We ran PBEsol on Si: silicon with 3 Au added and 1 Si removed, in charge state −1, structure 5a6a8e and found that its energy change from the start is -0.39 eV.
When GaN: the GaN(10−10) surface with 1 O and 3 H added, structure 8e8de2 is calculated with r2SCAN meta-GGA, the energy change from the start is -0.29 eV.
When Al2O3: α-Al2O3 with 1 F and 2 O added, in charge state −1, structure ee9418 is calculated with PBEsol, the energy change from the start is -0.40 eV.
When Cu: the Cu(111) surface with 3 O added, structure f97b16 is calculated with PBEsol, the energy change from the start is -0.38 eV.
When HfO2: polar orthorhombic HfO2 with 1 C and 1 Zr added, and 1 Hf and 2 O removed, in charge state +2, structure 678daa is calculated with PBEsol, the energy change from the start is 0.11 eV.
When SiO2: α-quartz with 1 N, 2 Na and 2 H added, and 1 O removed, in charge state +1, structure efddf3 is calculated with PBEsol, the energy change from the start is -2.50 eV.
We ran PBEsol on the InP(110) surface after addition of 2 O and 2 H and removal of 3 In (configuration 362147) and found that its energy change from the start is 0.52 eV.
We ran PBEsol on SiC: 4H-SiC with 3 C and 1 O added, and 2 Si removed, structure 9e8d1e and found that its energy change from the start is -6.45 eV.
When MoS2: monolayer MoS2 with 3 Mo removed, structure 8a8a54 is calculated with PBEsol, the energy change from the start is -0.40 eV.
When Ru: the Ru(0001) surface with 1 Cu, 1 O and 1 H added, structure 0dc787 is calculated with PBEsol, the energy change from the start is -0.60 eV.
We ran r2SCAN meta-GGA on ZrO2: monoclinic ZrO2 with 1 C and 2 Si added, and 2 Zr removed, structure 7b5706 and found that its energy change from the start is -0.80 eV.
When C: diamond with 1 N, 2 Si and 1 H added, and 4 C removed, in charge state −1, structure c3bad8 is calculated with PBEsol, the energy change from the start is -0.11 eV.
When Ge: the Ge(001) surface with 1 O, 2 P and 2 H added, structure bfe1fb is calculated with PBEsol, the energy change from the start is 0.02 eV.